{"compound": "Bi3Te2Se2", "space_group": "C2/m", "method": "r2SCAN+rVV10", "interband part of Im ε(ω) at a photon energy of 0.5 eV": 14, "interband part of Im ε(ω) at a photon energy of 0.75 eV": 12, "interband part of Im ε(ω) at a photon energy of 1 eV": 8.2, "interband part of Im ε(ω) at a photon energy of 1.25 eV": 5.0, "interband part of Im ε(ω) at a photon energy of 1.5 eV": 8.9, "interband part of Im ε(ω) at a photon energy of 2 eV": 25}
{"compound": "Cu2AgAu2Zn2", "space_group": "C2/m", "method": "r2SCAN meta-GGA", "interband part of Im ε(ω) at a photon energy of 3 eV": 7.9, "interband part of Im ε(ω) at a photon energy of 5 eV": 4.6}